We ran r2SCAN+rVV10 on Ca2YSe3 [Immm] and found that its mean Bader basin volume (Ca) is 13.6 Å³, its mean Bader basin volume (Y) is 16.2 Å³ and its mean Bader basin volume (Se) is 35.0 Å³.

We ran r2SCAN meta-GGA on CuIr5Mg2B2 [P4/mbm] and found that its interband ε2 (3 eV) is 12 and its interband ε2 (5 eV) is 8.3.

We ran r2SCAN meta-GGA on Zn2AuSr2 [C2/m] and found that its mean Bader basin volume (Sr) is 22.0 Å³, its mean Bader basin volume (Au) is 34.6 Å³ and its mean Bader basin volume (Zn) is 29.6 Å³.

We ran r2SCAN meta-GGA on GaLaF [R-3m] and found that its distance to the next valence band is 0.00 eV.

We ran r2SCAN meta-GGA on CuMgLa [C2/m] and found that its unscreened plasma energy of free electrons is 3.29 eV, its least unscreened plasma energy over polarisations is 2.41 eV, its lowest plasmon is 11.19 eV, its plasmonic quality −ε1/ε2 at 633 nm is 0.35, its sunlight absorbed by an opaque piece is 38 % and its daylight through a 10 nm film is 29 %.

When NpK3F6 [P21/c] is calculated with r2SCAN+U, the formation energy is -3.40 eV/atom.

When KCr3S5 [C2/m] is calculated with r2SCAN meta-GGA, the distance to the next valence band of its spin is 0.00 eV.

We ran r2SCAN+rVV10 on C12H15Cl2CoN4O [P-1] and found that its energy above hull is 171 meV/atom, its cohesive energy is 4.73 eV/atom and its density is 1.72 g/cm³.